Compound	Symmetry	Theory	Length of lattice vector a [Å]	b-axis length [Å]	c-axis lattice parameter [Å]	Mass per unit volume [g/cm³]	Mean distance to the closest neighbouring atom [Å]	Angle between the a and c axes of the conventional cell [deg]
W2VSi6	C2/m, no. 12	PBEsol	11.89	4.489	4.498	8.273	2.542	101.0